Calculated properties

| formula | system | method | remark | singlet–triplet electronic energy gap (E_T − E_S) [eV] |
|---|---|---|---|---|
| gaseous IrO2(OH)2⁻ | singlet, anion of: dihydroxodioxoiridium | r²SCAN-D4//ωB97X-D3(BJ) | - | 0.09 |
| gaseous NbO(NH2)2⁻ | singlet, anion of: diamidooxoniobium | B2GP-PLYP-D3(BJ)//ωB97X-D3(BJ) | - | 0.50 |
| gaseous WSF3⁻ | singlet, anion of: trifluorosulfidotungsten | ωB97M-V//ωB97X-D3(BJ) | - | 0.24 |
| gaseous YCp2⁻ | singlet, anion of: bis(cyclopentadienyl)yttrium | r²SCAN-D4//ωB97X-D3(BJ) | - | 0.02 |
| gaseous MoCp2(OH)⁺ | singlet, cation of: bis(cyclopentadienyl)(hydroxo)molybdenum | PBE0-D3(BJ)//ωB97X-D3(BJ) | - | 0.29 |
| gaseous Hf(OH)⁺ | singlet, cation of: hydroxohafnium | r²SCAN-D4//ωB97X-D3(BJ) | - | 0.16 |
| gaseous Sc(NH2)2⁻ | singlet, anion of: diamidoscandium | B2GP-PLYP-D3(BJ)//ωB97X-D3(BJ) | - | 0.71 |
| gaseous Hf(MeCp)2Me⁻ | singlet, anion of: methylbis(methylcyclopentadienyl)hafnium | r²SCAN-D4//ωB97X-D3(BJ) | - | 0.17 |
| gaseous ReO2Cl | name: chlorodioxorhenium | PBE0-D3(BJ)//ωB97X-D3(BJ) | - | 0.28 |
| gaseous IrMeCl⁻ | singlet, rearranged, anion of: chloro(methyl)iridium | ωB97M-V//ωB97X-D3(BJ) | a ground state's spin is unsure | -0.09 |
| gaseous Ta(O)H2⁻ | singlet, anion of: dihydridooxotantalum | r²SCAN-D4//ωB97X-D3(BJ) | a ground state's spin is unsure | 0.03 |
| gaseous Ir(CO)2⁺ | singlet, cation of: dicarbonyliridium | r²SCAN-D4//ωB97X-D3(BJ) | a ground state's spin is unsure; the ion may have a lower form | 0.40 |
| gaseous Zr(NH2)3⁻ | singlet, anion of: triamidozirconium | ωB97M-V//ωB97X-D3(BJ) | - | 0.57 |
| gaseous WO2Cl⁻ | singlet, anion of: chlorodioxotungsten | B2GP-PLYP-D3(BJ)//ωB97X-D3(BJ) | - | 0.60 |
| gaseous HfCl2 | name: hafnium dichloride | B2GP-PLYP-D3(BJ)//ωB97X-D3(BJ) | spin-contaminated | 0.38 |
| gaseous MoO(NMe2)2 | name: bis(dimethylamido)oxomolybdenum | PBE0-D3(BJ)//ωB97X-D3(BJ) | - | 0.07 |